Computed values

When the defect formed when C substituted on the Pt site rearranges in orthorhombic platinum monosilicide (PtSi) [No. 62] is calculated with r²SCAN + defect scattering theory (remark: not checked against measurements; the crystal distorts easily, so it may depend on the cell; a host atom left its site as it relaxed), the orientationally averaged specific residual resistivity (dilute limit) is 41.6 μΩ cm per at.%.
We ran RPBE + defect scattering theory on H at a vacancy of Cu near Cu on Al's site in CuAl [C2/m] (replacing one 4i Al atom whose nearest neighbor is Cu at 2.43 Å, cell with β = 125°) (remark: not checked against measurements) and found that its orientationally averaged specific residual resistivity (dilute limit) is 7.48 μΩ cm per at.%.
When P on Si's site near Si on Ni's site in NiSi [Pnma] is calculated with PBEsol + defect scattering theory (remark: not checked against measurements), the orientationally averaged specific residual resistivity (dilute limit) is 24.4 μΩ cm per at.%.
We ran r²SCAN + defect scattering theory on substitutional Cl (Cl_Pd) in the off-centre configuration in orthorhombic palladium monosilicide (PdSi) [No. 62] (remark: not checked against measurements; only metastable, as the same atoms are lower as a pair) and found that its orientationally averaged specific residual resistivity (dilute limit) is 37.9 μΩ cm per at.% and its dρ_0,a/dc (c → 0) is 32.4 μΩ cm per at.%.